Simulation summary

DFT (LDA) predicts that Ba-doped SrTiO3 perovskite (1 Ba replacing Sr per 4 f.u.) ((001) film at +2% biaxial strain, space group Pm, pseudocubic axes a ≤ b) (remark: the same calculation in PBEsol on the r2SCAN+rVV10 structure missed its lab check; functionals give different space groups; for one orientation of the dopants) has a high-frequency dielectric constant along a of 5.80, a b-axis optical permittivity of 5.80 and an ε_∞ along c of 6.22.
DFT (r2SCAN) predicts that the point defect Hg_Zr in monoclinic ZrO2 (P21/c, monoclinic) (net spin 0 μB at charge 0 and 1 μB at charge -1, in a metastable form at charge 0) (remark: a lower electronic state was found; one charge is never the lowest (negative U); such energies were too low in their lab check) has a vertical transition energy for radiative electron capture, initial charge state 0 of 2.85 eV.
RPBE//rev-vdW-DF2 gives BC on the (110) surface of molybdenum (remark: the same calculation in rev-vdW-DF2 missed its lab check) a ΔE_form with BH3, CH4 and H2 gases as the energy reference of -0.01 eV.
DFT (r2SCAN) predicts that a Zn atom (neighbours O at 1.88, 1.90, 2.05 and 2.07 Å; nearest metal Zn at 2.76 Å) in amorphous In-Ga-Zn oxide (In:Ga:Zn = 3:1:1) (defect-free, quenched sample 2) (remark: not checked against measurements; a learned potential made the glass) has an initial-state contribution to the Zn 1s binding energy shift from the average over Zn atoms in the defect-free film of -0.06 eV.
r²SCAN+rVV10 gives ZnCl2 adsorbate on a clean wurtzite ZnO(10-10) slab (coverage 0.75 per nm², intact) (remark: not checked against measurements) an adsorption energy (negative if bound) of -2.93 eV.
RPBE ΔSCF on r²SCAN+rVV10 geometries gives a C atom (in C5H5; bonded to H and 2 C, and to Ru of the surface; C-C 1.43 to 1.47 Å, C-surface Ru 2.24 Å; one of 3 alike) of the adsorbed product of the step RuCp2 → Ru(C5H5)* + C5H5* on O-precovered Ru(0001) (0.25 ML, hcp sites, 2×2) (coverage 0.99 per nm²) (remark: not checked against measurements; the product may have lower forms) a C 1s core-electron binding energy shift (ΔCEBE) from C attached to H, 2 C and Ru in an isolated RuCp2 molecule after adding the work function of the surface without adsorbate of -0.99 eV.
transition-state theory on HSE06-D3(BJ)//r²SCAN+rVV10 gives the reaction H* + H* → H2(g) (recombinative desorption) at neighbouring atoms of two dimers in one row (Si-H and Si-H) on otherwise bare Si(001)-(2×1) with one C atom immediately beneath the site (2.36 nm² cell) (remark: r2SCAN+rVV10 missed its lab check on barriers; a bare dimer is flat rather than buckled in some state; a state with two lone dangling bonds may have a lower, spin-polarized form) a log10 of k in 1/s for the activated step at a temperature of 400 °C of -6.0, a log10 of k in 1/s for the activated step at a temperature of 600 °C of -1.5, a log10 of k in 1/s for the activated step at a temperature of 800 °C of 1.3 and a log10 of k in 1/s for the activated step at a temperature of 1000 °C of 3.3.
r²SCAN with semicore states predicts that an O atom (bonded to 2 In, 1 Ga and 1 Zn at 1.92 to 2.38 Å) in In-Ga-Zn oxide (amorphous, 4:2:3 metal atomic ratio) (defect-free, quenched sample 6) (remark: such values missed their lab check; a learned potential made the glass) has a ¹⁷O QCC (C_Q) of 4.28 MHz.
RPBE//r²SCAN+rVV10 gives the reaction butanal → C4H7O* + H* (by C-H scission) on TiN(111) terminated by a full O overlayer where the next N plane would sit, with one H per three O (0.93 nm² cell) (remark: not checked against measurements) a reaction energy with the products still adsorbed, referenced to the separated reactants of 2.80 eV.
DFT (PBEsol) gives the asymmetric 61.9° grain boundary (1 -5 5)/(-7 -1 1) (Σ17) in CsCl-type ScAl (remark: not checked against measurements; a lower structure may exist; may depend on the cell's size) a grain boundary energy of 0.66 J m-2.
HSE06 ΔSCF on r²SCAN+rVV10 geometries gives an F atom (bonded to C; one of 2 alike) of intact adsorbed CF2 on Al2O3 (amorphous, 7.2 surface OH per nm²) (coverage 0.90 per nm²) (remark: not checked against measurements; one small patch, and a learned potential made the glass; the surface is metastable, as it has a lower form; at best metastable, as a reacted form is lower; a bond of the surface opens) a ΔE_B(F 1s) relative to C-bonded F in CF2 gas of -4.53 eV.
LAK on r²SCAN geometries predicts that an O atom (bonded to 3 Ga; to 3 Ga and 1 Zn without the defect; 2.95 Å from the defect) at an O vacancy holding two H (charge 0; as two H on metals; the missing O was bonded to 1 In and 2 Ga; nearest metals Ga at 2.1 Å, Ga at 2.4 Å, In at 2.5 Å, Ga at 2.9 Å and Ga at 3.3 Å) in In-Ga-Zn oxide (amorphous, 1:4:1 metal atomic ratio) (remark: such values missed their lab check; a learned potential made the glass) has a ¹⁷O QCC (C_Q) of 3.80 MHz.
rev-vdW-DF2//r²SCAN+rVV10 gives SiMe3Cl adsorbed on AlN(0001), with NH2 on three in four of the top Al atoms and NH3 on the rest (coverage 1.00 per nm², intact) (remark: not checked against measurements; the slab has an unscreened polarization field) an adsorption energy (negative if bound) of -0.37 eV.
hybrid DFT (HSE06) gives Sb on N's site in beta-Si3N4 (P63/m) (charge -3, spin 1/2, on the N site with 3 Si at a mean 1.74 Å, about C1 symmetry, nucleus: N with 3 Si at 1.75 to 1.82 Å, 2.75 Å from the atom with the most spin) (remark: this charge is never the stable one) an isotropic ¹⁴N hfcc of 24.9 MHz, a nitrogen-14 anisotropic hyperfine parameter (A∥ − a)/2 of 4.14 MHz, a ¹⁴N NQCC of -2.43 MHz, an asymmetry parameter η of 0.07, a net spin within the atom's Voronoi cell of 0.089 electrons and a spin-up minus spin-down s occupation in the atom's PAW sphere of 0.009 electrons.
DFT (r2SCAN) gives Sc-doped polar orthorhombic HfO2 (Pca2₁) with Sc on 6.25% of cation sites and charge-compensating vacancies on 1.56% of O sites ((001) film at -3% biaxial strain, one quasi-random Hf30Sc2O63 cell, uniform polarization reversal with oxygen crossing the cation planes, through Pbcm) (remark: the same calculation in r2SCAN+rVV10 missed its lab check; real films switch at far lower fields) a forward-switching intrinsic E_c, from the steepest gradient of the energy–polarization path of 20.7 MV/cm and an intrinsic E_c from the steepest slope of the path (backward) of 21.8 MV/cm.
hybrid DFT (HSE06) gives the point defect Ti_La in hexagonal La2O3 (remark: a further charge may be stable; this method missed its lab check) a highest thermodynamically stable charge state of 1 e.
PBEsol ΔSCF on r²SCAN+rVV10 geometries gives an S atom (bonded to 2 C, and to Hf of the surface) of intact adsorbed thiophene on hydroxylated monoclinic HfO2(-111), with 2.3 terminal OH and 2.3 bridging OH per nm² (coverage 0.76 per nm²) (remark: its lab check passed, but had no case like this) a binding energy E_b of the sulfur 2p3/2 level with respect to the vacuum level of the surface without adsorbates (calibrated to one measured line) of 169.38 eV.
transition-state theory on r²SCAN-D4//ωB97M-V predicts that the gas-phase reaction Zr(MeCp)Et3 → Zr(MeCp)HEt2 + C2H4 (remark: not checked against measurements; the saddle lies below the separated products) has a log10 of the first-order rate coefficient at the high-pressure limit, in s⁻¹, at 200 °C of 1.3, a log10 of the first-order rate coefficient at the high-pressure limit, in s⁻¹, at 300 °C of 3.3 and a log10 of the first-order rate coefficient at the high-pressure limit, in s⁻¹, at 400 °C of 4.7.
ωB97X-D3(BJ) predicts that the gas-phase ligand exchange TaF5 + Al(N(CH3)2)3 → Ta(N(CH3)2)F4 + Al(N(CH3)2)2F has an internuclear separation of the reacting Ta–F bond in the first reactant of 1.85 Å, a Mayer bond order (MBO) of the reactive Ta–F bond in the first reactant of 1.07, a first reactant's Hirshfeld charge on tantalum of 1.04 e, a d(Al–N) of the reacting bond in the second reactant of 1.78 Å, an Al–N Mayer bond order in the second reactant (reacting bond) of 1.11 and a net atomic charge of Al in the second reactant from Hirshfeld analysis of 0.58 e.
DD-PBE0 on HSE06 geometries gives B_Si–Al_Si in diamond cubic Si (Fd-3m, cubic) (charge -1, spin 1/2, about C3v symmetry, nucleus: Si with 1 B at 2.04 Å and 3 Si at 2.39 to 2.40 Å, 2.04 Å from the atom with the most spin, mean of 3 alike) (remark: probably depends on the cell's size) a net spin within the atom's Voronoi cell of 0.015 electrons.
r²SCAN-D4//ωB97X-D3(BJ) gives the reaction CHF2O(g) + e⁻ → COF2⁺(g) + H⁻(g) + e⁻ (parent molecule: difluoromethoxy radical) (remark: not checked against measurements) a 0 K thermochemical threshold energy of 12.24 eV.
PBE0-D3(BJ)//ωB97X-D3(BJ) gives the dissociative attachment process e + IrOBr4 → O⁻ + IrBr4 in the gas phase (remark: not checked against measurements; a ground state's spin is unsure) a 0 K thermochemical threshold energy of 1.65 eV.
DFT (r2SCAN) predicts that HfO2:Al (6.25 cat%) in the monoclinic P21/c phase with compensating V_O on 1.56% of sites (clamped to the polar phase's (001) plane at -3% biaxial strain, in its own lowest orientation, one quasi-random Hf30Al2O63 cell) (remark: not checked against measurements) has a smallest pseudocubic lattice constant of 4.860 Å, an intermediate edge length of the pseudocubic cell of 5.086 Å and a long-axis lattice parameter of the pseudocubic cell of 5.394 Å.
a collision-limit estimate on PBE0-D3(BJ) gives the gas-phase reaction SiH3Me → SiH3 + Me (remark: not checked against measurements) a log₁₀ of the upper-bound high-pressure-limit rate coefficient in s⁻¹ at 200 °C of -21.4, a log₁₀ of the upper-bound high-pressure-limit rate coefficient in s⁻¹ at 300 °C of -14.5 and a log₁₀ of the upper-bound high-pressure-limit rate coefficient in s⁻¹ at 400 °C of -9.6.
r²SCAN+rVV10 predicts that Cl on S's site beside a vacancy of S across the layer in free-standing monolayer 2H-MoS2 (remark: not checked against measurements) has an association energy for neutral defects (positive = bound) of 0.60 eV.
r²SCAN-D4//ωB97X-D3(BJ) gives the gas-phase dissociative ionization e⁻ + GaHMe → GaMe⁺ + H + 2 e⁻ (remark: not checked against measurements) a 0 K thermochemical threshold energy of 9.48 eV.
transition-state theory with Eckart tunneling on PBE0-D3(BJ)//ωB97X-D3(BJ) predicts that the gas-phase reaction AlH(CH3)2 + HI → AlH(CH3)I + CH4 (remark: the same calculation in ωB97M-V missed its lab check on rates) has a log₁₀[k_∞(100 °C)/(cm³ molec⁻¹ s⁻¹)] of -12.3, a log₁₀[k_∞(200 °C)/(cm³ molec⁻¹ s⁻¹)] of -12.4, a log₁₀[k_∞(300 °C)/(cm³ molec⁻¹ s⁻¹)] of -12.4 and a log₁₀[k_∞(400 °C)/(cm³ molec⁻¹ s⁻¹)] of -12.4.
DFT (r2SCAN) gives antipolar o-HfO2 (Pbca) with 3.12% Ca cation substitution compensated by 1.56% vacancies on the O sublattice (clamped to the polar phase's (111) plane at -1% biaxial strain, in its own lowest orientation, one quasi-random Hf31CaO63 cell) (remark: not checked against measurements) a total energy relative to the ferroelectric orthorhombic (Pca2_1) film of -17.8 meV per formula unit.
hybrid DFT (HSE06) gives the point defect Mg_i in diamond (C) (charge +2) (remark: from a small supercell, whose images affect the defect strongly) a diagonal element of the isotropic on-site force-constant matrix of Mg of 60.8 eV/Å².
transition-state theory on r²SCAN+rVV10 predicts that the reaction [C2H3O2]* + Mo(PhEt)2 → [C2H3O2]Mo(PhEt)* + PhEt (Mo(PhEt)2 = bis(ethylbenzene)molybdenum) at a full inhibitor layer of acetic acid (bound by AcOH + OH* → C2H3O2* + H2O; 3.4 per nm²) on a-SiO2 with an OH site density of 4.1 sites/nm² (1.45 nm² cell, gas at 10 Pa) (remark: not checked against measurements; one patch of a glass that a learned potential made; the separated products may be too high; the slab has a lower form; with estimated vibrations) has an E_A (Arrhenius) for volatile product desorption at 250 °C of 0.46 eV, a log₁₀ of the Arrhenius prefactor for desorption of the gaseous reaction product, in s⁻¹, at 250 °C of 16.2 and a common logarithm of k_des in s⁻¹ for the volatile product at 250 °C of 11.8.
r²SCAN+rVV10 gives the short-circuited CoSi2/o-Hf0.5Zr0.5O2/CoSi2 heterostructure (polar Pca2_1 phase, Si-terminated electrodes, all layers (001)-oriented) (8 cation planes thick, ordered alloy, fluorite-type CoSi2 strained to fit the film, abrupt single-domain model, polarization counted from cubic fluorite, with 1 O removed for each outermost cation at its top interface, polarized toward the top interface, planes counted from the interface that the polarization points away from) (remark: not checked against measurements; the electrode is strained by up to 5.1%) a mean Bader charge per cation in cation plane 1 of 2.57 e, a mean Bader charge per cation in cation plane 2 of 2.67 e, a mean Bader charge per cation in cation plane 3 of 2.67 e, a mean Bader charge per cation in cation plane 4 of 2.67 e, a mean Bader charge per cation in cation plane 5 of 2.67 e and a mean Bader charge per cation in cation plane 6 of 2.67 e.
CCSD(T)//PBE0-D3(BJ) gives the gas-phase reaction [InCl2(OMe)]2 → 2 InCl2(OMe) (remark: not checked against measurements) a heat of dissociation at 298 K of 242.9 kJ mol⁻¹.